First-principles data

- ZrHf2C3 (space group Cmcm), (001) plane strained biaxially by -1.6%: PET-OMat-S (machine-learned potential) volume 12.4 Å³/atom
- MoSe2, sheet, on the lattice of MoS2: HSE06 ionization energy 5.58 eV
- ordered Hf0.5Zr0.5S2 (space group P-3m1), -4.5% uniaxial deformation along [1-100]: PBEsol mean electron mass 0.41 m_e
- BiCa2Cl (space group P3m1), lattice fixed to that of Ca2SbCl: GW (G0W0 from PBEsol) calculated band gap 1.38 eV